Simulation summary

Formula; System; Theory; Remark; Result
gaseous CF3CH=CHF⁺; doublet, cation of: (E)-1,3,3,3-tetrafluoropropene; ωB97X-D3(BJ); -; "maximum Hirshfeld Nα − Nβ on one F atom 0.13; lowest CH group spin population (Hirshfeld) 0.3; highest integrated spin density on one CH moiety (Hirshfeld partitioning) 0.50; Hirshfeld spin density on the carbon bearing no hydrogen atoms 0.03"
an isolated pair of neutral Be and Zr atoms; lowest electronic state found, head-on collision, by centre-of-mass energy; scalar-relativistic ωB97M-V; not checked against measurements; "minimum interatomic separation R_min in a collision at 1000 eV 0.3494 angstrom; minimum interatomic separation R_min in a collision at 3000 eV 0.206 angstrom"
metal–ferroelectric–metal stack (P4mm BaTiO3 (001) film, TiC (001) electrodes, short-circuited); 17 cation planes thick, ending in BaO, rock-salt TiC strained to fit the film, abrupt single-domain model; LDA on r2SCAN+rVV10 geometries; "the same calculation in HSE06 missed its lab check; the electrode is strained by up to 8.2%; carriers spilled into the film in r2SCAN+rVV10, so barriers and fields reflect a pinned band edge, not the interface"; "electron Schottky barrier height with polarization pointing away from the interface -0.21 eV; Schottky barrier for electrons ΦBn (P toward the contact) -0.01 eV; hole injection barrier at the electrode from which the polarization points away 1.99 eV; Schottky barrier for holes ΦBp (P toward the contact) 1.79 eV"
clean Al(100) surface; recoil ejection of Al from the surface, kick 25° from the outward normal at a random open azimuth to the Al atom, which has 8 Al-Al bonds to the surface and is outermost, 1.27 nm² cell at 0 K; r2SCAN+rVV10 on r2SCAN geometries; the same calculation in r2SCAN missed its lab check on differences between elements' cohesive energies; unrelaxed binding energy of Al (cost of removal as a neutral atom, all atoms fixed) 4.36 eV